Calculated properties

marcasite FeTe2 [Pnnm, No. 58]
functional: DFT-PBEsol
ΔEf: -0.26 eV atom⁻¹
lab value: formation enthalpy = -17.2 kcal/mol (298 K)

MgNiCr4O8 [F-43m]
functional: BLYP
remark: doubtful: it includes the strain energy of another functional's geometry
ΔEf: -1.99 eV atom⁻¹

intermetallic Cu2PtNi [Cmmm, No. 65]
functional: DFT-r2SCAN
remark: doubtful: it includes the strain energy of another functional's geometry
ΔEf: -0.03 eV atom⁻¹

manganese copper titanium oxide (MnCuTi2O6) [R3, No. 146]
functional: DFT (LDA)
remark: doubtful: it includes the strain energy of another functional's geometry
ΔEf: -2.54 eV atom⁻¹

Sc4Se3Te3 [P2/m, No. 10]
functional: PBE+D3(BJ)
ΔEf: -1.41 eV atom⁻¹

β-Y2Si2O7 [C2/m]
functional: DFT-PBE
remark: doubtful: it includes the strain energy of another functional's geometry
ΔEf: -3.26 eV atom⁻¹

PtNiSi4 [R-3m]
functional: MACE-MPA-0 (machine-learned potential)
ΔEf: -0.35 eV atom⁻¹

GeBiGaSe4 [I-4m2, No. 119]
functional: DFT-PBE
ΔEf: -0.20 eV atom⁻¹

magnesium zinc sulfide (MgZn2S3) [Imm2, No. 44]
functional: LAK
remark: doubtful: it includes the strain energy of another functional's geometry
ΔEf: -1.30 eV atom⁻¹

WHfS2Se2 [P3m1, No. 156]
functional: PET-OMat-S (machine-learned potential)
remark: doubtful: it includes the strain energy of another functional's geometry
ΔEf: -0.89 eV atom⁻¹

RuFeSe4 [P2/m]
functional: WC
ΔEf: -0.38 eV atom⁻¹

TiMo [Pm-3m]
functional: DFT-r2SCAN
remark: doubtful: it includes the strain energy of another functional's geometry
ΔEf: -0.01 eV atom⁻¹